First-principles data

Crystal  Symmetry  System  Functional  Remark  Result
H$_{10}$N$_6$P$_2$S  P2$_1$/c  F$_{\mathrm{S}}$ defect  r2SCAN+rVV10 with HSE06 band edges  -  transition level ε(+/-) measured from the VBM 2.94 eV; transition level ε(+/-) measured down from the CBM 2.71 eV
O$_6$RhSbSr$_2$  P2$_1$/c  Sb$_{\mathrm{Rh}}$ defect, at the defect's most favorable μ limit  r2SCAN with HSE06 band edges  further charges may be stable  defect formation energy E^f for a mid-gap Fermi level 0.22 eV
Ag$_3$NbS$_2$Se$_2$  Cmm2  H$_{\mathrm{i}}$ defect  r2SCAN+rVV10 with HSE06 band edges  -  N$_{unpaired}$ (q = +1) 0.00; N$_{unpaired}$ (q = 0) 1; N$_{unpaired}$ (q = -1) 0.00
Zn2TeSe  Cm  interstitial Se  r2SCAN+rVV10 with HSE06 band edges  -  transition level ε(2+/0) measured from the VBM 0.22 eV; transition level ε(2+/0) measured down from the CBM 1.89 eV; transition level ε(0/2-) measured from the VBM 2.09 eV; transition level ε(0/2-) measured down from the CBM 0.02 eV
beta-Ga2O3  C2/m  interstitial O  r2SCAN  -  metastable transition level ε(0/-) measured from the VBM 2.43 eV; metastable transition level ε(-/2-) measured from the VBM 2.25 eV
cadmium(II) telluride  -  (110) surface, CdTe-terminated, with CdTe beneath  r2SCAN+rVV10  -  direction-averaged surface stress (tensile positive) 0.3 N/m
Cu$_3$OTi$_3$  Fd-3m  dilute Nb dopant  r2SCAN  it replaces Ti; with a chemical potential of -0.38 eV for the replaced atom  impurity solution energy relative to its pure element 0.48 eV
olivine-type GeMg$_2$Se$_4$  -  Li$_{\mathrm{Mg}}$ defect, multiplicity 4, Wyckoff letter c, fractional position 0.23, 0.25, 0.5  HSE06  -  transition level ε(+/-) measured from the VBM 0.42 eV; transition level ε(+/-) measured down from the CBM 2.01 eV
LaRuSi  P4/nmm  neutral V$_{\mathrm{La}}$ defect, La-rich conditions  r2SCAN  -  formation energy E$_f$ 3.0 eV
BBa$_2$BrO$_3$  P-3m1  -  r2SCAN with HSE06 band edges  only lower bounds  p-type pinning level above the valence band edge 0.19 eV; n-type doping limit below the CBM 0.14 eV
Sc4In3Al  P4/mmm  (100) surface, ending in In3Al over 4 Sc  r2SCAN  -  E$_{vac}$ − E$_F$ 4.2 eV
F$_4$In$_2$Mg  C2/c  (010) surface, terminated by 2 F, with 2 In beneath, from the bulk band edges  r2SCAN  -  E$_{vac}$ − E$_{VBM}$ 4.1 eV